First-principles data

1. a Si dangling bond (backed by two N and one O) near the interface of Si4O5N2 on Si(001), 1.9 Å into the amorphous Si4O5N2 from interface 1, total charge 0, reaction: Si-H + H2S → Si-SH + H2: r²SCAN + transition-state theory with a kT/h prefactor (remark: one path at one site in one model; an end point may not be fully relaxed; the products have a lower arrangement; not checked against measurements) log10 of the backward rate constant in s⁻¹, including ZPE correction, at 125 °C -12.6, log10 of the backward rate constant in s⁻¹, including ZPE correction, at 400 °C -2.0
2. amorphous oxide of In and Ga in the atomic ratio 3:1, In atom (bonded to 6 O; 3.43 Å from the defect) at interstitial H (charge +1; as a hydroxyl; nearest metals Ga at 2.4 Å, In at 2.6 Å, In at 2.7 Å, In at 2.8 Å and In at 3.1 Å): DFT (r2SCAN) (remark: such values missed their lab check, which had only other elements; a learned potential made the glass) C_Q(¹¹⁵In) 163 MHz, electric field gradient asymmetry parameter 0.49
3. gas-phase ligand exchange Mo(CH2CHCH2)Cp(CO)2 + SiH3N(CH3)2 → Mo(N(CH3)2)Cp(CO)2 + SiH3CH2CHCH2: transition-state theory with Eckart tunneling on PBE0-D3(BJ)//ωB97X-D3(BJ) (remark: not checked against measurements; a lower saddle may exist) log10(k_∞/cm³ molecule⁻¹ s⁻¹) at 100 °C -44.3, log10(k_∞/cm³ molecule⁻¹ s⁻¹) at 200 °C -38.5, log10(k_∞/cm³ molecule⁻¹ s⁻¹) at 300 °C -34.7, log10(k_∞/cm³ molecule⁻¹ s⁻¹) at 400 °C -32.0
4. Ni(PF3)4 on the mixed nickel/silicon-terminated NiSi (111) surface: detailed balance with unit sticking on r²SCAN+rVV10//rev-vdW-DF2 (remark: the same calculation in rev-vdW-DF2 missed its lab check on binding energies) base-10 logarithm of the desorption rate constant in s⁻¹ at 200 °C 10.9, base-10 logarithm of the desorption rate constant in s⁻¹ at 300 °C 11.9, base-10 logarithm of the desorption rate constant in s⁻¹ at 400 °C 12.5
5. aqueous cleavage of the Si-As bond of SiH2(OH)-AsH2 (a cluster model of arsenic-doped silicon) by HF with H3O⁺, 1 M pre-complexed etchant, +3 explicit H2O, associative route: LC-ωPBE-D3(BJ)/SMD//B3LYP-D4 (remark: this method missed its lab check; in ωB97M-V/SMD it lies below a neighboring minimum, so is no barrier from that side) ΔG‡ for H transfer via TS3 measured from the separated reactants at 25 °C 15.0 kJ mol⁻¹
6. TaCl5 adsorbed at a hydroxylated wurtzite ZnO(0001) surface bearing 5.6 OH in bridging sites per nm², not dissociated, surface concentration 0.92E14 cm-2: ωB97M-V//r²SCAN+rVV10 (remark: not checked against measurements; the slab has an unscreened polarization field; at best metastable, as a reacted form is lower in r2SCAN+rVV10; a bond of the surface opens) E_ads (negative for stable adsorption) -4.27 eV
7. amorphous In-Ga-Zn oxide (In:Ga:Zn = 5:1:6), O atom (bonded to 2 In and 2 Zn; 2.76 Å from the defect) at interstitial H (charge -1; as a hydroxyl; nearest metals Zn at 2.2 Å, Zn at 2.4 Å, In at 2.5 Å, Zn at 2.7 Å and In at 2.7 Å): LAK on r²SCAN geometries (remark: such values missed their lab check; a learned potential made the glass; it may ionize in a larger cell; metals trap two of the electrons, and in HSE06 such forms are almost never as stable as charge +1) ¹⁷O NMR quadrupolar coupling parameter C_Q 4.08 MHz
8. Mo (molybdenum) [#229], ordered alloy with Sc on 1 of 16 Mo sites, Mo15Sc cell in Pm-3m, no net charge, uniaxial-stress tension in [100], other stress components zero: DFT (r2SCAN) true tensile stress at 1% strain 3.69 GPa, true tensile stress at 2.5% strain 8.81 GPa, true tensile stress at 5% strain 16.0 GPa, true tensile stress at 7.5% strain 21.7 GPa, true tensile stress at 10% strain 26.2 GPa, true tensile stress at 12.5% strain 28.8 GPa
9. cubic W (tungsten) [#223], interstitial C atom, lowest-energy site, C coordinated by 5 W, C from CH4 with H2 released: r²SCAN+rVV10 on rescaled r²SCAN geometries (remark: the same calculation in r2SCAN missed its lab check on heats of solution) E_sol (no ZPE) 3.16 eV, ZPE-corrected solution energy (ZPE from r2SCAN) 2.60 eV
10. dissociation of adsorbed Mo(OH)Cl4 into adsorbed MoCl4 and OH on the (110) surface of tetragonal MoSi2, Mo/Si-terminated: rev-vdW-DF2 (remark: this method puts whole depositions too far uphill) reaction energy with each species adsorbed separately -0.35 eV
11. a 6-layer stack of WSe2 in AbA BcB CaC BcB CaC AbA stacking, sites lettered from the bottom, anions in capitals: HSE06 on r²SCAN+rVV10 geometries (remark: not checked against measurements) projected weight of the highest-energy valence band state on layer 6 from the bottom 7 %, CBM energy at 0.56 of the distance from Γ to K, referenced to the top-surface vacuum level -3.679 eV, contribution of layer 1 from the bottom to the conduction band minimum 12 %, contribution of layer 2 from the bottom to the conduction band minimum 23 %, contribution of layer 3 from the bottom to the conduction band minimum 25 %, contribution of layer 4 from the bottom to the conduction band minimum 26 %
12. Ti(0001) with 3.4 I per nm² on its terrace, etch step *TiI + *I → TiI2(g) (the Ti is an adatom, and takes I from the terrace), 1.19 nm² cell: RPBE//r²SCAN+rVV10 (remark: not checked against measurements; its electronic state is in doubt; r2SCAN+rVV10's magnetism here may be an artefact) ΔE_reaction (product adsorbed, most stable form found) -0.15 eV